Simulation summary

transition-state theory on optB88-vdW//r2SCAN+rVV10 predicts that the reaction MoO2(acac)2 → C10H13MoO6* + H* (by C-H scission; MoO2(acac)2 = bis(acetylacetonato)dioxomolybdenum) at a full inhibitor layer of butanethiol (bound by BuSH → C4H9S* + ½ H2; 6.1 per nm²), less one molecule per cell, on bare tungsten(110) (supercell area 1.48 nm², p_gas = 10 Pa) (remark: not checked against measurements; an unconfirmed saddle; the reference layer relaxed to a lower form; with estimated vibrations) has an Arrhenius activation energy of the surface reaction starting from the adsorbed state at 250 °C of 1.30 eV, a log k (base 10, k in s⁻¹) for the surface reaction from the adsorbed state at 250 °C of -3.8, a log10 of the backward rate constant (s⁻¹) at 250 °C of 8.7 and a log10 of the reaction probability per surface collision at 250 °C of -12.4.

transition-state theory on rev-vdW-DF2//r2SCAN+rVV10 predicts that RuO4 adsorbed on a full inhibitor layer of octylphosphonic acid (bound by OctPO3H2 → PC8H18O3* + ½ H2; 5.0 per nm²), less one molecule per cell, on pristine (100) surface of TiN (1.78 nm² periodic slab model) (remark: not checked against measurements; its electronic state is in doubt; with estimated vibrations) has an activation energy for molecular desorption from the Arrhenius equation at 250 °C of 3.99 eV, a log10 k_des (k_des in s⁻¹) for desorption of the intact molecule at 150 °C of -29.7, a log10 k_des (k_des in s⁻¹) for desorption of the intact molecule at 250 °C of -20.6 and a log10 k_des (k_des in s⁻¹) for desorption of the intact molecule at 350 °C of -14.5.

r2SCAN+rVV10 predicts that the reaction O-H* + GaCl3 → O-GaCl2* + HCl at a full inhibitor layer of (dimethylamino)trimethylsilane (bound by SiMe3(NMe2) + H* → SiC3H9* + C2H7N; 2.8 per nm²) on non-crystalline SiO2 with 4.1 surface OH groups per square nanometer (1.45 nm² periodic slab model) (remark: includes a rearrangement of the surface; one patch of a glass that a learned potential made; the slab has a lower form) has a Bader charge on the reacting O atom in the transition state of -1.46 e, a Bader charge on the reacting H atom in the transition state of 0.53 e, a Bader charge on the reacting Ga atom in the transition state of 1.79 e and a Bader charge on the reacting Cl atom in the transition state of -0.61 e.

optB88-vdW//r2SCAN+rVV10 gives the reaction Si-H* + Ru(EtCp)2 → Si-Ru(EtCp)* + EtCpH (Ru(EtCp)2 = bis(ethylcyclopentadienyl)ruthenium) on β-Si3N4(0001) with 6.0 Si-H and 6.0 NH per nm² (1.50 nm² cell) (remark: not checked against measurements) a reaction energy to the adsorbed products, relative to the separated reactants of 1.14 eV, a reaction energy to the fully separated products, referenced to the separated reactants of 1.71 eV and an energy of desorption of the volatile product of 0.57 eV.

r2SCAN+rVV10 predicts that the reaction Hf(NMe2)4 → C8H23HfN4* + H* (by C-H scission, on the surface's metal atoms; Hf(NMe2)4 = tetrakis(dimethylamido)hafnium) at a full inhibitor layer of (dimethylamino)trimethylsilane (bound by SiMe3(NMe2) → SiC5H14N* + ½ H2; 1.9 per nm²), less one molecule per cell, on bare cubic TaN(100), distorted (1.54 nm² cell) (remark: not checked against measurements; no path to this product was searched; the ideal slab's distortion is peculiar to this cell) has a reaction energy to the adsorbed products, relative to the separated reactants of -2.05 eV.

r2SCAN+rVV10 predicts that HfCl4 adsorbed on a full inhibitor layer of butylphosphonic acid (bound by BuPO3H2 + OH* → PC4H10O3* + H2O; 1.4 per nm²) on amorphous WO3 with 4.1 OH per nm² (a model of tungsten's native oxide) (1.46 nm² cell) (remark: one patch of a glass that a learned potential made; the adsorbed precursor has a lower state, perhaps behind a barrier) has a smallest separation between an Cl atom of the molecule and an H atom of an inhibitor of 2.02 Å, a smallest separation between an Hf atom of the molecule and an O atom of an inhibitor of 2.50 Å, a closest approach of the molecule's Hf to any surface O atom of 2.19 Å, a Hf height of the precursor above the pristine layer's top heavy atom of -0.3 Å and a net Bader charge of the adsorbed molecule of -0.02 e.

transition-state theory on optB88-vdW//r2SCAN+rVV10 gives the reaction Ru(tmm)(CO)3 → RuC7H6O3* (in which the surface's O-H bond parts; Ru(tmm)(CO)3 = tricarbonyl(trimethylenemethane)ruthenium) at a full inhibitor layer of aniline (bound by aniline + OH* → C6H6N* + H2O; 3.3 per nm²) on (0001)-oriented hexagonal La2O3 with a hydroxyl-terminated surface carrying 10.0 OH sites per nm² (supercell area 1.20 nm², p_gas = 10 Pa) (remark: not checked against measurements; the inhibitors move aside, over an unknown barrier; the slab has a lower form; the surface has many forms, and lower ones may exist; with estimated vibrations) an Arrhenius activation energy of the surface reaction starting from the adsorbed state at 250 °C of 1.84 eV, a log k (base 10, k in s⁻¹) for the surface reaction from the adsorbed state at 250 °C of -5.4 and a log10 of the reaction probability per surface collision at 250 °C of -15.2.

optB88-vdW//r2SCAN+rVV10 gives the reaction [C4H9S]* + HfCl4 → Cl* + [C4H9S]HfCl3 at a full inhibitor layer of butanethiol (bound by BuSH → C4H9S* + ½ H2; 5.7 per nm²) on bare Ir(111) (1.59 nm² cell) (remark: not checked against measurements; the top may be a constrained point on the way into the layer) a saddle-point energy relative to the isolated reactants of 2.60 eV.